Simulation summary

1. a-In-Ga-O (cation ratio In:Ga = 1:5), O atom (bonded to 2 In and 2 Ga; 3.36 Å from the defect) at interstitial H (charge -1; as a hydroxyl; nearest metals Ga at 2.6 Å, Ga at 2.6 Å, Ga at 2.7 Å, Ga at 2.8 Å and Ga at 3.0 Å): r2SCAN (remark: not checked against measurements; a learned potential made the glass; metals trap two of the electrons, and in HSE06 such forms are almost never as stable as charge +1; includes a lasting rearrangement of the glass; without the cell's charged background, about 0.2 eV higher per unit of positive charge; with the core hole its sign may differ) O 1s binding energy shift in the initial-state approximation, relative to the O mean in the pristine film -0.48 eV, initial-state contribution to the O 1s binding energy shift, referenced to the same atom with no defect present 0.13 eV
2. a-Ga-Zn-O (cation ratio Ga:Zn = 2:1), O atom (bonded to 2 Ga and 2 Zn; 2.85 Å from the defect) at an O vacancy (charge 0; the missing O was bonded to 2 Ga and 1 Zn; nearest metals Ga at 1.5 Å, Ga at 1.6 Å, Zn at 2.4 Å, Zn at 3.1 Å and Ga at 3.2 Å): HSE06 on r²SCAN geometries (remark: such values missed their lab check; a learned potential made the glass) oxygen-17 quadrupolar coupling C_Q -2.97 MHz
3. bare (-111) surface of monoclinic ZrO2, N atom (bonded to 2 C and Sn, and to Zr of the surface; one of 2 alike) of intact adsorbed Sn(NMe2)4, coverage = 0.75/nm2: r²SCAN ΔSCF on r²SCAN+rVV10 geometries (remark: not checked against measurements) N 1s core-electron binding energy shift (ΔCEBE) relative to N attached to 2 C and one Sn in gaseous Sn(N(CH3)2)4 -0.41 eV, initial-state contribution to the N 1s core-level shift relative to N bonded to 2 C and Sn in gas-phase Sn(NMe2)4 0.79 eV, final-state effect in the N 1s core-level binding energy shift with respect to N coordinated to 2 C and Sn in gas-phase TDMASn -1.20 eV
4. polar orthorhombic (Pca21) ZrO2 with Ho on 18.8% of the cation sites and compensating vacancies on 4.69% of the O sites, stress-free, one quasi-random Zr26Ho6O61 cell, single domain, axis 1 the long one and 3 along the polarization as counted from fluorite: r²SCAN+rVV10 (remark: the polar phase is strongly distorted; a more distorted form of the stress-free polar phase is lower) clamped-ion piezoelectric coefficient e33 0.41 C m⁻², e33, ionic part -0.50 C m⁻², clamped-ion C33 422 GPa
5. surface-hydroxylated m-HfO2(-111) (2.3 OH_t and 2.3 OH_br per nm²), I atom (bonded to Ti, and to Hf of the surface; one of 3 alike) of intact adsorbed TiI4, coverage = 0.76/nm2: r²SCAN+rVV10 (remark: a bond of the surface opens) length of the I–Ti bond 2.70 Å, r(I_ads–Hf_surf) 3.31 Å, z coordinate relative to the highest non-hydrogen atom of the slab without adsorbate 1.4 Å
6. gas-phase ion-pair formation e⁻ + SiMe2(OEt)2 → SiMe2(OEt)⁺ + OEt⁻ + e⁻: CCSD(T)//ωB97X-D3(BJ) (remark: not checked against measurements) thermochemical threshold at 0 K 9.52 eV
7. β-Ga2O3, (Va_Ga + Zr_Ga) complex, on Ga bonded to 4 O at 1.84 Å on average and Ga bonded to 4 O at 1.84 Å on average, magnetization 2 μB per cell at charge +2 and 1 μB per cell at charge +1: r2SCAN (remark: the same atoms are lower as another defect; one charge is never the lowest (negative U); the spin is unsure; the pair isn't bound at some charges; the host also self-traps holes; such energies were too low in their lab check) E_opt (vertical), hole photoionization to the valence band from charge +2 2.51 eV
8. a-Ni36Al24O40, quenched from the melt, FM start, no thermal vibrations: PBEsol + Kubo-Greenwood (remark: this method missed its lab check on glasses; the cells have too few levels near the Fermi level for a sure extrapolation; the true value may be far higher, owing to localization; its elements have begun to separate, so it may depend on the cell's size; one sample has a void; a learned potential made the glass) spin-channel residual resistivity, parallel to the starting moments 2900 μΩ cm, ρ0 of the antiparallel-spin channel alone, relative to the starting moments 920 μΩ cm
9. the aqueous conversion of [Fe(C3H4N2)2(H2O)4]²⁺ (octahedral, quintet, ligand bound by 2 ring N, protonated at ring N ×2) to [Fe(C3H4N2)2(H2O)3]²⁺ (trigonal bipyramidal, quintet, ligand bound by 2 ring N, protonated at ring N ×2), balanced by liquid water; ligand, in any protonation state: imidazole: ωB97M-V/SMD//B3LYP-D4 with no outer waters (remark: not checked against measurements) ΔG° at 25 °C 10.2 kJ mol⁻¹
10. orthorhombic Hf0.5Zr0.5O2 between W(001) electrodes, Hf atom (bonded to 5 O at 2.10 to 2.23 Å, 1 F at 2.17 Å and 1 W at 3.74 Å; bonded to the added F; 2.6 Å into the orthorhombic Hf0.5Zr0.5O2 from the electrode's outer plane that the polarization points towards) at F on O's site (2.1 Å into the orthorhombic Hf0.5Zr0.5O2 from the electrode's outer plane that the polarization points towards) in a stack: r²SCAN ΔSCF (remark: atoms' shifts narrowly missed their lab check; one small model of the interface; without the defect, a final state screened by an electron from the metal, up to 1 eV under the poorly screened one; a final state screened by an electron from the metal, up to 1 eV under the poorly screened one; the frozen core made Hf's shifts 21% too large in test molecules) Hf 4f core-level shift relative to the same atom in the defect-free structure 0.12 eV
11. aluminum nitride AlN, (O_N + Li_Al) complex, charge 0, spin 1/2, about Cs symmetry, nucleus: Al with 4 N at 1.87 to 1.89 Å, 1.89 Å from the atom with the most spin: PBEsol on HSE06 geometries (remark: the isotropic part lacks core polarization) ²⁷Al Fermi contact coupling A_iso -18.4 MHz, axial part b of the aluminum-27 hyperfine interaction (A∥ = A_iso + 2b) 0.97 MHz
12. decomposition of surface-bound H2O to surface-bound OH and H on Rh(111) with 3.0 coadsorbed PF3 per nm², lateral cell area: 1.01 nm²: harmonic transition-state theory on RPBE//rev-vdW-DF2 log10 of the forward rate constant in s⁻¹ at 200 °C 2.2, log10 of the forward rate constant in s⁻¹ at 300 °C 4.0, log10 of the forward rate constant in s⁻¹ at 400 °C 5.3, 300 °C reverse rate constant per site at unit coverages, log10(k/s⁻¹) 6.5, log₁₀ of the reaction probability per gas-surface collision at 300 °C, without blocking by the layer -10.9
13. H-free a-SiO_xC_y with 9 at.% C (cell composition Si42C10O64), reaction Si-O + HBr → Si-Br + H-O of one molecule with one Si-O bond, before reaction, with the molecule sitting by one 1.68 Å bond chosen for a low TS, where the attacked Si has bonds to 3 O and 1 C, and the leaving O to 2 Si with a bond angle of 125°: r²SCAN+rVV10 (remark: the glass is a bond-switching model) net atomic charge on the attacked Si (Bader) 3.14 e, leaving O Bader charge -1.62 e, net Bader charge on the reacting molecule's Br -0.17 e, Bader charge q(H) of the transferred atom 0.19 e
14. rutile SnO2 [P42/mnm], Ru_Sn defect, charge 0, spin 1, about D2h symmetry, nucleus: O with 1 Ru at 1.99 Å and 2 Sn at 2.10 Å, 1.99 Å from the atom with the most spin, mean of 2 alike: r²SCAN on HSE06 geometries (remark: in a test radical the isotropic part was over 25% off the all-electron value) ¹⁷O Fermi contact term -5.18 MHz, axial component of the ¹⁷O hyperfine tensor, (A∥ − A_iso)/2 -5.10 MHz
15. Se-doped BAs (F-43m, 3.12% of As sites substituted, 1.1×10²¹ cm⁻³), neutral dopants in a periodic supercell, undoped r2SCAN lattice parameters, without SOC: TASK on r²SCAN geometries (remark: the same calculation in HSE06 missed its lab check) calculated shift in band-gap energy when the undoped host is given as many electrons, balanced by a uniform positive background charge -0.020 eV, electron optical effective mass (undoped host, same electron concentration, jellium background) 0.347 m0, bare plasma energy of the jellium-doped host at the same electron density 2.13 eV
16. amorphous mixed oxide of indium, gallium and zinc in the atomic proportions 5:1:6, Zn atom (bonded to 3 O and 1 H; to 4 O without the defect; 1.74 Å from the defect) at an O vacancy holding two H (charge 0; as two H on metals; the missing O was bonded to 4 Zn; nearest metals Zn at 1.9 Å, Zn at 1.9 Å, Zn at 1.9 Å, Zn at 2.2 Å and Ga at 3.5 Å): r2SCAN (remark: such values missed their lab check; a learned potential made the glass) ⁶⁷Zn quadrupole coupling C_Q (eQV_zz/h) -20.9 MHz, EFG tensor asymmetry 0.25